crystal; functional; remark; energy at the step's foot relative to the terrace [eV]
isolated Nb adatom at the A-type step (square microfacet) of Ni(111); r2SCAN+rVV10; the adatom is metastable, as it's lower once it enters or rearranges the surface; -1.387
isolated Cu adatom at the A-type step (square microfacet) of Au(111); r2SCAN+rVV10; -; -0.803
isolated Nb adatom at the A-type step (square microfacet) of Ru(0001); DFT (PBEsol); -; -1.200
stepped Rh(100) surface with a single Hf adatom at a close-packed step; r2SCAN+rVV10; "the program warned about an electronic state; the slab's magnetism may be an artefact"; -0.540
isolated Bi adatom at the A-type step (square microfacet) of Pt(111); DFT (PBEsol); -; -0.791
stepped Ag(100) surface with a single Mo adatom at a close-packed step; DFT (PBEsol); the adatom is metastable, as it's lower once it enters or rearranges the surface; -0.516
one Co adatom at the triangular-microfaceted B step of the Pd(111) surface; DFT (PBEsol); the adatom is metastable, as it's lower once it enters or rearranges the surface; -0.880